{"compound": "C40 NbGe2(0001)/fcc Au(111) stack", "method": "r2SCAN+rVV10", "work per unit area to separate the interface into two free surfaces [J m⁻²]": 2.50, "shortest film–substrate distance [Å]": 2.56, "contact potential difference V_CPD [eV]": -0.884}
{"compound": "antifluorite Rh2P(110)/cubic La2Hf2O7(110) stack", "method": "r2SCAN+rVV10", "shortest film–substrate distance [Å]": 2.09, "interface dipole (ID) [eV]": 1.51}
{"compound": "tetragonal CuInSe2(110)/cubic Ge(110) stack", "method": "r2SCAN+rVV10", "work per unit area to separate the interface into two free surfaces [J m⁻²]": 1.60, "shortest film–substrate distance [Å]": 2.31, "interface dipole (ID) [eV]": -0.00486}
{"compound": "P-3m1 SnS2(0001) on R-3m Bi2Se3(0001)", "method": "r2SCAN+rVV10", "work per unit area to separate the interface into two free surfaces [J m⁻²]": 0.225, "shortest film–substrate distance [Å]": 3.47, "interface dipole (ID) [eV]": 0.0113}
{"compound": "hexagonal TaS2(0001)/hexagonal PtSb(10-10) stack", "method": "r2SCAN+rVV10", "work per unit area to separate the interface into two free surfaces [J m⁻²]": 0.527, "shortest film–substrate distance [Å]": 2.83, "contact potential difference V_CPD [eV]": 1.42}
{"compound": "CsCl-type SmRh(100)/tetragonal CaO2(001) stack", "method": "r2SCAN+rVV10", "remark": "this method failed a lab check: work of separation", "work per unit area to separate the interface into two free surfaces [J m⁻²]": 8.55}
{"compound": "orthorhombic KAuO2(011) deposited on cubic Si(110)", "method": "r2SCAN+rVV10 with HSE06 band edges", "valence band offset Ev(film) − Ev(substrate) [eV]": -1.60, "conduction band offset Ec(film) − Ec(substrate) [eV]": 0.183}
{"compound": "SiC(100) [F-43m] deposited on cubic SrTiO3(100), coincidence cell 2", "method": "r2SCAN+rVV10 with HSE06 band edges", "valence band offset Ev(film) − Ev(substrate) [eV]": 1.91, "conduction band offset Ec(film) − Ec(substrate) [eV]": 0.795}
{"compound": "Pm-3m TmAu(100) on I-42d ZnGeP2(100)", "method": "r2SCAN+rVV10 with HSE06 band edges", "remark": "this method failed a lab check: a barrier's change between two metals on one substrate; 4f levels left out", "n-type Schottky barrier height [eV]": 1.02, "p-type Schottky barrier height [eV]": 0.852}
{"compound": "orthorhombic PbZrO3(100)/perovskite YScO3(001) stack", "method": "r2SCAN+rVV10", "work per unit area to separate the interface into two free surfaces [J m⁻²]": 1.19, "shortest film–substrate distance [Å]": 2.10, "interface dipole (ID) [eV]": -0.303}
{"compound": "SmCrO4", "space_group": "I41/amd", "method": "r2SCAN", "bulk modulus [GPa]": 131}
{"compound": "monoclinic Bi2In4S9(100)/orthorhombic In4Se3(100) stack", "method": "r2SCAN+rVV10", "work per unit area to separate the interface into two free surfaces [J m⁻²]": 0.421, "shortest film–substrate distance [Å]": 2.66, "interface dipole (ID) [eV]": -0.432}
{"compound": "Fm-3m ScAs(100) on Fm-3m TaN(100)", "method": "r2SCAN+rVV10", "work per unit area to separate the interface into two free surfaces [J m⁻²]": 1.48, "shortest film–substrate distance [Å]": 2.24, "contact potential difference V_CPD [eV]": 1.24}
{"compound": "bcc Ta(100)/scheelite-type ZrGeO4(001) stack", "method": "r2SCAN+rVV10", "remark": "this method failed a lab check: work of separation", "work per unit area to separate the interface into two free surfaces [J m⁻²]": 2.38}
{"compound": "R-3m Bi(0001) on Fm-3m TaN(100)", "method": "r2SCAN+rVV10", "work per unit area to separate the interface into two free surfaces [J m⁻²]": 0.819, "shortest film–substrate distance [Å]": 2.92, "contact potential difference V_CPD [eV]": 0.945}
{"compound": "HfPt on amorphous HfO2", "method": "r2SCAN", "remark": "a learned potential made the glass", "metal work function after separation from the dielectric [eV]": 3.68, "work of separation W_sep without relaxation [J m⁻²]": 3.35}